DFT results

triclinic Al4GaN3As2 (P1) was studied in PBE0 (remark: doubtful: it includes the strain energy of another functional's geometry), where its mixing energy relative to Ga5N3As2 and Al5N3As2 in the C2 structure equals 16.43 meV per atom. Within hybrid DFT (HSE06), monoclinic Al3Ga2N3As2 (C2) is found to have a mixing energy relative to Ga5N3As2 and Al5N3As2 in the C2 structure of 33.74 meV per atom.